r²SCAN run on As4S (#15) finished: volume = 24.8 Å³/atom
r²SCAN run on MnCoNi3Ga4 (#123) (remark: the magnetic order is undecided) finished: largest atomic moment = 3.67 μB, magnetisation = 0.51 T, size of the spin polarisation at Fermi level = 16 %, lead of parallel spins over the best other order = 3 meV per magnetic atom
r2SCAN+rVV10 run on U2PS (#166) finished: largest atomic moment = 2.23 μB, magnetisation = 0.69 T, size of the spin polarisation at Fermi level = 8 %, lead of parallel spins over the best other order = 19 meV per magnetic atom
GGA-PBE run on TlTaB2O6 (Pmn21) finished: density = 5.72 g/cm³, energy above competing phases = -27 meV/atom, cohesive energy = 6.52 eV/atom
rev-vdW-DF2 run on YAlTe3 (#160) finished: density = 5.02 g/cm³, energy above competing phases = 31 meV/atom
r2SCAN0 run on magnesium metaborate (#5) finished: volume = 7.6 Å³/atom
r²SCAN run on ditungsten trinitride (#166), without spin polarization finished: density = 11.82 g/cm³, cohesive energy = 6.17 eV/atom, states at Fermi level = 0.33 per eV per atom
r²SCAN run on TlAgS (#63) finished: net magnetic moment = 0.00 μB/atom
PBE0 run on potassium tetrafluorobromate (#140) finished: calculated least direct gap = 6.09 eV, density = 2.94 g/cm³, energy above competing phases = -75 meV/atom
r2SCAN+U+rVV10 run on cobalt oxyhydroxide (#36) finished: formation energy = -1.15 eV/atom
r2SCAN+rVV10 run on CuMnI3 (#20) finished: bulk modulus = 21 GPa
r²SCAN run on LaCrTeO6 (#163) finished: volume = 13.4 Å³/atom
r²SCAN run on Mg(BF4)I (C2/c) finished: formation energy = -2.79 eV/atom
r2SCAN+rVV10 run on Sr2C3ON4(CO3) (#1) finished: volume = 12.0 Å³/atom
r²SCAN run on GdReO4Cl2 (#12) finished: volume = 23.6 Å³/atom
r²SCAN run on GdPtGa (#62) finished: largest atomic moment = 7.08 μB, magnetisation = 0.00 T, size of the spin polarisation at Fermi level = 0.0 %, lead of parallel spins over the best other order = -7 meV per magnetic atom
r²SCAN run on CoNi2Pt (#139) finished: calculated band gap = 0.00 eV
GGA-PBE run on ScNiAs (F-43m) finished: calculated band gap = 0.48 eV
the Wannier-Mott model (on r2SCAN's masses and permittivity) run on LaNb2VO6 (#38) (remark: by the Wannier-Mott model) finished: calculated binding energy of the exciton that the optical gap counts = 0.11 eV
GGA-PBE run on La3V2N6 (#139) finished: bulk modulus = 154 GPa
r²SCAN run on Sr2Cd(CN)6 (#5) finished: density = 2.51 g/cm³, energy above competing phases = 378 meV/atom, cohesive energy = 5.42 eV/atom
r²SCAN run on Si5O7Cl6 (#5) finished: calculated band gap = 6.59 eV
r2SCAN+rVV10 run on SrCaSb (#62) finished: net magnetic moment = 0.33 μB/atom
r2SCAN+rVV10 run on mercury indium selenide (#156) finished: density = 6.32 g/cm³, energy above competing phases = 77 meV/atom, cohesive energy = 2.90 eV/atom, states at Fermi level = 0.06 per eV per atom; vs observed: HgIn2Se4 (defect chalcopyrite, I-4): density 6.3 g/cm³